Computed values

At the PET-MAD-S 1.6 (machine-learned potential) level, BaZnOSe (P3m1) shows an elastic constant C44 of 26.99 GPa, a Poisson's ratio (Hill average) of 0.317, a longitudinal speed of sound in a polycrystal of 4.004 km/s, a transverse speed of sound in a polycrystal of 2.074 km/s and an elastic Debye temperature of 244.1 K.
At the MACE-MPA-0 (machine-learned potential) level, LaFeNiSi₂ (No. 119) shows an elastic constant C44 of 75.28 GPa, a Poisson's ratio (Hill average) of 0.230, a longitudinal speed of sound in a polycrystal of 5.627 km/s, a transverse speed of sound in a polycrystal of 3.331 km/s and an elastic Debye temperature of 433.1 K.